Crystal & Space group & System & lab value & Method & Remark & Result \\
\hline
ordered Cd$_{0.4}$Zn$_{0.6}$S$_{0.2}$Se$_{0.8}$ & Cm, monoclinic & - & - & MACE-MPA-0 (machine-learned potential) & - & shear modulus (Hill average) 20.01 GPa; Young's modulus (Hill average) 53.02 GPa; highest zone-centre vibration of the computed cell 280.6 cm⁻¹; Poisson's ratio (Hill average) 0.325; longitudinal speed of sound in a polycrystal 3.912 km/s; transverse speed of sound in a polycrystal 1.994 km/s \\
Ba4BiTe2I & I4/mmm & - & - & GGA-PBEsol & - & hole mass (harmonic mean over directions) 0.283 m_e; shear modulus (Hill average) 15.56 GPa; Young's modulus (Hill average) 39.37 GPa; elastic constant C11 72.95 GPa; elastic constant C12 7.10 GPa \\
ordered In$_{0.6}$Al$_{0.4}$Sb$_{0.4}$As$_{0.6}$ & R3m, rhombohedral & +1% uniaxial strain along [1-100] & - & r2SCAN0+SOC & - & calculated band gap 0.85 eV \\
YMgNS & R-3m & - & - & r²SCAN & - & mean electron mass 0.56 electron masses \\
CaO$_{4}$ & P2/m, monoclinic & - & - & SCAN+rVV10 & - & volume 12.4 Å³ per atom \\
Ga$_{2}$NiS$_{4}$ & C2/m, monoclinic & -1.5% uniaxial strain along [010] & - & rVV10 & - & net moment 0.00 μB per atom \\
TiO$_{2}$(B) & - & - & - & Buckingham (force field) & - & energy relative to the anatase structure 53.23 meV/atom \\
VRh3 & Pm-3m & - & - & AM05 & - & energy of formation -0.40 eV per atom \\
Cd$_{4}$CsP$_{2}$As & P4/mmm, tetragonal & - & - & MACE-MPA-0 (machine-learned potential) & without LO-TO splitting & top optical phonon 236 cm⁻¹ \\
ordered Cd$_{0.75}$Hg$_{0.25}$S & Cmmm, orthorhombic & on the lattice of Mg3HgS4 & - & GGA-PBEsol & - & lowest optical phonon at the zone centre (negative if imaginary) -70.78 cm⁻¹ \\
ordered Ge$_{0.75}$Si$_{0.25}$ & P3m1, trigonal & - & - & WC & doubtful: the gap is so narrow that the bands may be crossed or inverted & calculated smallest direct gap 0.031 eV \\
ordered Sn$_{0.5}$Si$_{2.5}$As$_{4}$ & Pm, monoclinic & - & - & LDA & - & energy of formation 0.15 eV per atom \\
hexagonal Li$_{3}$Sb & - & - & band gap = 1.0 eV (hexagonal, n-type photocathode) & HSE & - & calculated band gap 0.91 eV \\
VLuBa$_{2}$O$_{6}$ & Fm-3m, cubic & on the lattice of Ba2ScVO6 & - & DSH & - & calculated smallest direct gap 3.816 eV \\
Sb2AlP2As & P-3m1 & - & - & GGA-PBEsol & - & density of states within about 0.2 eV of the Fermi level 0.380 states/eV per atom; shear modulus (Hill average) 40.86 GPa; Young's modulus (Hill average) 106.0 GPa; elastic constant C11 135.2 GPa; elastic constant C12 54.40 GPa; elastic constant C13 68.82 GPa \\
B11 AuTi & P4/nmm, tetragonal & +3.38% shear strain between [110] and [001] & - & HSE & without LO-TO splitting & top optical phonon 307 cm⁻¹ \\
ordered Sc$_{0.5}$In$_{0.25}$Ga$_{0.25}$N & Amm2, orthorhombic & -1.2% uniaxial strain along [100] & - & GGA-PBEsol & - & volume 13.7 Å³ per atom \\
Ge$_{2}$Si & P-3m1, trigonal & -1.5% biaxial strain in the (0001) plane & - & HSE & - & calculated band gap 0.87 eV \\
SnCdGeO$_{4}$ & Pmc2$_{1}$, orthorhombic & - & - & GGA-PBEsol & - & transverse speed of sound in a polycrystal 2.436 km/s; elastic Debye temperature 345.0 K \\
VNbTaN$_{3}$ & Amm2, orthorhombic & - & - & vdW-DF3-opt1 & doubtful: it includes the strain energy of another functional's geometry & energy of formation -1.39 eV per atom \\
ordered HgS$_{0.4}$Se$_{0.4}$Te$_{0.2}$ & R3m, rhombohedral & - & - & r²SCAN & without LO-TO splitting & top optical phonon 256 cm⁻¹ \\
TlIn3H4Se4 & P1 & - & - & rVV10 & - & energy of formation -0.24 eV per atom \\
Ni$_{4}$SnZr & F-43m, cubic & at 2.5 GPa & - & HSE & without LO-TO splitting & top optical phonon 361 cm⁻¹ \\
Ta2V3 & Fmmm & - & - & rev-vdW-DF2 & - & volume 15.3 Å³ per atom \\